Calculated properties

Se [C2/c], +1% biaxial strain in the (001) plane by r2SCAN+D3(BJ) → a-axis length 20.51 angstrom, length of lattice vector b 10.38 angstrom, cell parameter along the c axis 9.101 angstrom, D$_{calc}$ 4.404 g/cm3, average nearest-neighbor distance 2.348 angstrom, minimum first-shell coordination distance d$_{min}$ of Se 2.338 angstrom; vs measured: unstrained Se (grey, P3121): density = 4.82 g/cm³ (293 K)
ZrTiO4 [P-421m], +1% uniaxial strain along [001] by GGA-PBEsol → a-axis length 4.706 angstrom, cell parameter along the c axis 6.261 angstrom, D$_{calc}$ 4.864 g/cm3, average nearest-neighbor distance 1.976 angstrom, minimum first-shell coordination distance d$_{min}$ of Ti 1.944 angstrom, longest Ti–X distance (X = first-shell neighbor) 2.005 angstrom; vs measured: unstrained ZrTiO4 (orthorhombic, Pbcn): density = 5.15 g/cm³ (theoretical density from unit cell)